Calculations on one manganese atom on free-standing monolayer 1H-WSe₂ with oxygen in place of one selenium of the upper face (at the transition state for passing through) with r2SCAN+rVV10 yield a minimum Mn–Se distance of 2.48 Å and an energy cost of deforming the sheet of 3.63 eV.